Calculated properties

crystal & space group & method & remark & energy relative to the composition-weighted average of In$_2$PAs and Al$_2$PAs in their R3m forms [meV per atom] \\
\hline
monoclinic AlIn$_3$P$_2$As$_2$ & Pm & PBE & - & 25.04 \\
monoclinic AlInPAs & Pm & PW91 & doubtful: it includes the strain energy of another functional's geometry & 14.55 \\